First-principles data

When a surface Al atom (bonded to 3 O, and to Cl of the adsorbate; 0.5 Å above the adsorbate-free surface's top heavy atom) beside reacted SiH3Cl (split into SiH3 (on O) and Cl (on Al)) on bare, unpassivated (0001) surface of the α polymorph of Al₂O₃ (adsorbed at a surface density of 0.73 × 10¹⁴ per cm²) is calculated with HSE06 ΔSCF on r2SCAN+rVV10 geometries (remark: its lab check passed, but had no case like this; other products may be lower), the aluminum 2p3/2 core-electron binding energy shift (ΔCEBE) from the same level in the substrate is -0.82 eV.